* monoclinic MgP₂SnS₆ (No. 5), two-dimensional structure, 1 layer thick: HSE06@PBE calculated smallest direct gap 3.143 eV
* orthorhombic SnSiO₄ (No. 20), (110) facet, 15.3-Å-thick slab: r²SCAN calculated band gap 3.3 eV
* Al8Se7S (Cm), neutral Se vacancy (site 3 of 7), 32-atom cell, from the pure elements: PBE+D3(BJ) defect formation energy 3.3 eV
* trigonal CdHgSTe (No. 156), (11-20) facet, 8.7-Å-thick slab: GGA-PBEsol ionization energy 5.4 eV
* hexagonal La₃Sc (No. 194), (0001) facet, 8.5-Å-thick slab: DFT-LDA density of states within about 0.2 eV of the Fermi level 2.068 states/eV per atom
* defect chalcopyrite CdAl2Te4 (I-4): DFT-LDA calculated band gap 1.7 eV
* rhombohedral GaAl₄As₅ (No. 160), (11-20) facet, 8.1-Å-thick slab: SevenNet-l3i5 (machine-learned potential) surface energy 0.6 J/m2
* hexagonal Hf₅Ga₃ (No. 193), neutral interstitial Ga, cell size N_atoms = 32: GGA-PBE (remark: doubtful: the average over energy may be far from the value at the Fermi level itself, and can even change the other way) density of states within about 0.4 eV of the Fermi level 0.742 states/eV per atom